According to AM05, CdMgSSe [P-4m2] has a calculated band gap Eg of 1.78 eV.
According to r²SCAN, ordered LiTaSe₀.₅S₁.₅ [P3m1] (-0.75% uniaxial strain along [1-100]) has a calculated band gap Eg of 0.83 eV.